First-principles data

Nb3VB4 [Cm] by RPA@r2SCAN -> NbB–VB mixing energy (Cmcm endmembers as reference) 41.67 meV per atom